First-principles data

According to HSE06, the nitrogen–niobium complex (N_{O}–Nb_{Hf}) in monoclinic HfO2 (minimum-energy configuration at every charge state) (remark: the pair may not be bound; the supercell may bias an open shell's anisotropy; its two charges lie on unlike sites or axes; not checked against measurements) has a transition level above the valence band top at a hydrostatic volume change of -1.5% (-1/-2) of 4.996 eV, a transition level above the valence band top at a hydrostatic volume change of +1.5% (-1/-2) of 4.810 eV, a transition level above the valence band top at -2% biaxial strain in the (001) plane (-1/-2) of 5.065 eV, a transition level above the valence band top at +2% biaxial strain in the (001) plane (-1/-2) of 4.740 eV, a transition level above the valence band top at -1% strain under uniaxial stress along [100] (-1/-2) of 4.955 eV and a transition level above the valence band top at +1% strain under uniaxial stress along [100] (-1/-2) of 4.830 eV. According to HSE06, interstitial Ni in rhombohedral Bi2Te3 (R-3m) (remark: a lower state may be missing; a charge may not be stable; this method missed its lab check on levels) has an emission width at 300 K (electron capture at charge +2) of 0.21 eV. At the r²SCAN+rVV10 level, an antimony-on-tellurium substitution in Mg3CdTe4 (No. 215) (atomically ordered alloy) (remark: this charge state isn't settled) shows a distance from the Sb atom to its nearest neighbour, Mg (charge +1) of 2.76 Å and a displacement of the Sb atom from the lattice site (charge +1) of 0.67 Å. According to r2SCAN, an O atom (bonded to 2 Ga and 1 Zn; 2.35 Å from the defect) at an O vacancy holding two H (charge +2; as one H on metal and a hydroxyl; the missing O was bonded to 2 Ga and 1 Zn; nearest metals Zn at 1.7 Å, Ga at 1.8 Å, Ga at 3.1 Å, Ga at 3.3 Å and Ga at 3.3 Å) in amorphous Ga-Zn oxide (Ga:Zn = 2:1) (remark: not checked against measurements; a learned potential made the glass; includes a lasting rearrangement of the glass; without the cell's charged background, about 0.2 eV higher per unit of positive charge; with the core hole its sign may differ) has an initial-state O 1s binding-energy shift (relative to its element's mean in the defect-free film) of 0.17 eV and an initial-state O 1s binding-energy shift (relative to the same atom without the defect) of 0.13 eV.